Computed values

| formula | system | theory | remark | result |
|---|---|---|---|---|
| low-cristobalite SiO2 (101) facet terminated by single silanols at 4.9/nm² | C atom (in C4H10AlO4; bonded to 2 O and 2 C) of the adsorbed product of the step O-AlMe(OiPr)* + O3 → O-AlMe(OCMe2-OOOH)* (earlier: AlMe2(OiPr) monomer binds at O-H and loses Me as CH4), adsorbate coverage of 0.61 per nm² | r²SCAN+rVV10 | the product may have lower forms | shortest bond length C-O 1.40 Å; longest bond length C-O 1.44 Å; bond length C-C 1.52 Å; height above the adsorbate-free surface's top heavy atom 2.2 Å |
| Si0.25Ge0.75(001)-(2×1) with H background coverage around the reaction site | reaction Ge2H6(g) → GeH3* + GeH3* (dissociative adsorption) at the two atoms of one dimer (bare Si and bare Si), lateral cell area of 2.51 nm² | transition-state theory on r²SCAN+rVV10 | this method missed its lab check on barriers; a lower path may exist; one random arrangement of the alloy | log10 of the rate of crossing the barrier in s⁻¹ (from the gas at 1 Torr, per free site, 300 °C) 0.2; log10 of the rate of crossing the barrier in s⁻¹ (from the gas at 1 Torr, per free site, 400 °C) 0.4; log10 of the rate of crossing the barrier in s⁻¹ (from the gas at 1 Torr, per free site, 500 °C) 0.5; log10 of the rate constant of crossing the barrier in s⁻¹ (from the adsorbed state, 300 °C) 7.0; log10 of the rate constant of crossing the barrier in s⁻¹ (from the adsorbed state, 400 °C) 7.8; log10 of the rate constant of crossing the barrier in s⁻¹ (from the adsorbed state, 500 °C) 8.4 |